slab model of the orthorhombic Pca21 ZrO2 (111) surface (free-standing, 6 cation layers), polar axis c, with 1 × (OH⁻ added on the positive face and H⁺ added on the negative face), doped with 1 Ge for Zr per 46 Å² cell, dopants in the outermost cation layer at the polarization's negative face by LDA on r2SCAN+rVV10 geometries (remark: not checked against measurements; includes a lasting rearrangement of the host) → Ge dopant formation energy with rutile GeO2 as source and monoclinic ZrO2 as sink 0.657 eV per Ge